Calculated properties

- non-crystalline Al2O3 with 7.2 surface OH groups per square nanometer, reaction BuCCH → C6H9* + H* (by C-H scission; BuCCH = 1-hexyne), cell footprint 1.11 nm²: r2SCAN+rVV10 (remark: this method missed its lab check on barriers; a lower path may exist; one patch of a glass that a learned potential made; the slab has a lower form) transition-state energy (relative to the separated reactants) 0.45 eV
- non-crystalline SiO2 with 4.1 surface OH groups per square nanometer, reaction [C2H3O2]* + MoOCl4 → Cl* + [C2H3O2]MoOCl3 at a full inhibitor layer of acetic acid (bound by AcOH + OH* → C2H3O2* + H2O; 3.4 per nm²), cell footprint 1.45 nm²: rev-vdW-DF2//r2SCAN+rVV10 (remark: not checked against measurements; an unconfirmed saddle; one patch of a glass that a learned potential made; the slab has a lower form) transition-state energy (relative to the separated reactants) 0.86 eV, activation barrier (from the adsorbed state) 1.72 eV
- β-Si3N4(0001) with 6.0 OH and 6.0 NH per nm², reaction O-[C4H12NSi]* + HfCl4 → O-HfCl3* + [C4H12NSi]Cl at a full inhibitor layer of bis(dimethylamino)dimethylsilane (bound by SiMe2(NMe2)2 + H* → SiC4H12N* + C2H7N; 2.0 per nm²), less one molecule per cell,, 1.50 nm² cell: r2SCAN+rVV10 (remark: not checked against measurements; the slab has a lower form) transition-state energy (relative to the separated reactants) 1.99 eV, activation barrier (from the adsorbed state) 3.64 eV, reaction energy (from the separated reactants to the adsorbed products) -0.33 eV, reaction energy (from the separated reactants to the separated products) 0.51 eV
- clean Ru(0001), reaction RuCpEt(CO)2 → Ru(C5H5)Et(CO)* + CO* (RuCpEt(CO)2 = dicarbonyl(cyclopentadienyl)(ethyl)ruthenium) at a full inhibitor layer of (dimethylamino)trimethylsilane (bound by SiMe3(NMe2) → SiC5H14N* + ½ H2; 1.9 per nm²), cell footprint 1.57 nm²: rev-vdW-DF2//r2SCAN+rVV10 (remark: not checked against measurements; the inhibitors move aside, over an unknown barrier; the top may be a constrained point on the way into the layer) transition-state energy (relative to the separated reactants) 0.06 eV, shift of the transition-state energy by the inhibitor (inhibited less uninhibited surface, each at its best site) 2.71 eV